Calculated properties

Task: estimate the r²SCAN on HSE06 geometries result for Mg on Si's site next to O on N's site in β-Si3N4 (space group P63/m) (charge 0, spin 1/2, on the N site with 3 Si at a mean 1.74 Å, about C1 symmetry, nucleus: N with 3 Si at 1.74 to 1.76 Å, 2.79 Å from the atom with the most spin).
Answer: quadrupole coupling eQVzz/h of ¹⁴N -1.49 MHz and net spin on the atom (in its Voronoi cell) 0.086 electrons

Task: estimate the r²SCAN on HSE06 geometries result for a nitrogen-on-oxygen antisite adjacent to the oxygen vacancy in Si$_{2}$N$_{2}$O (space group Cmc2$_{1}$) (charge +2, spin 1/2, about Cs symmetry, nucleus: N with 3 Si at 1.70 to 1.73 Å, 2.78 Å from the atom with the most spin, mean of 2 alike).
Answer: quadrupole coupling eQVzz/h of ¹⁴N -1.84 MHz and net spin on the atom (in its Voronoi cell) 0.041 electrons

Q: What does r²SCAN on HSE06 geometries give for a vacancy of Al next to a vacancy of N in wurtzite AlN (space group P63mc) (charge +1, spin 1/2, about C1 symmetry, nucleus: N with 4 Al at 1.88 to 1.90 Å, 2.91 Å from the atom with the most spin, the lower in isotropic coupling's size of 2 such)?
A: The quadrupole coupling eQVzz/h of ¹⁴N is -0.09 MHz and the net spin on the atom (in its Voronoi cell) is 0.033 electrons.

Q: What does r²SCAN on HSE06 geometries give for a vacancy of N next to interstitial H in wurtzite GaN (space group P63mc) (charge +1, spin 1/2, about Cs symmetry, nucleus: N with 4 Ga at 1.90 to 1.96 Å, 3.89 Å from the atom with the most spin, mean of 2 alike) (remark: this charge is never the stable one)?
A: The quadrupole coupling eQVzz/h of ¹⁴N is 0.23 MHz and the net spin on the atom (in its Voronoi cell) is 0.007 electrons.